Simulation summary

| Compound | Space group | Case | Functional | Remark | Valence band maximum below the vacuum level [eV] |
|---|---|---|---|---|---|
| GdCuO2 | - | thin film exposing the (11-20) face, about 7 Å thick (on the ordered crystal's own axes), with Co for the outermost Gd | DFT-PBEsol | - | 4.95 |
| NbPo2H | R3m | two-dimensional structure, 1 layer | HISS | - | 4.82 |
| MgHgTe2 | P3m1 | (11-20) surface, 4.6 Å film | SCAN | - | 5.77 |
| A-type yttrium oxide | - | (10-11) face, 22.1 Å film | DFT-PBEsol | - | 1.90 |
| AgGaP2S6 | C2 | sheet, 1 layer | DFT (r2SCAN) | - | 6.05 |
| Ba2GeNAs | P2_1/m | (010) face, 10.4 Å film | DFT-PBEsol | - | 2.98 |
| GaAl2N2P | P3m1 | (11-20) face, 5.0 Å film | DFT (r2SCAN) | - | 5.28 |
| CsGaBiH | P3m1 | (11-20) face, 9.1 Å film | hybrid DFT (HSE06) | - | 4.03 |
| CuZnGaSe3 | Cm | (010) surface, 5.9 Å film | DFT (r2SCAN) | - | 5.27 |
| SnGeSe2 | P21/m | sheet, 1 layer | optB86b-vdW | - | 4.71 |
| SrPtH4 | Immm | (001) surface, 14.0 Å film | hybrid DFT (HSE06) | - | 6.70 |
| cesium magnesium bromide | P6_3/mmc | (10-10) face, 13.1 Å film | DFT (r2SCAN) | - | 6.05 |
| Hg2ZnS3 | Cmc2_1 | (010) face, 3.5 Å film | rMS-RPBEl | - | 5.45 |
| IrIn2BiO8 | Cmmm | (010) face, 6.9 Å film | DFT (r2SCAN) | not the ground state | 6.68 |
| Yb2OS2 | P2_1/c | (010) face, 6.7 Å film | GAM | 4f levels left out | 5.97 |
| Pb4SnSe2Te3 | Cm | (010) surface, 8.9 Å film | DFT-PBEsol | - | 4.63 |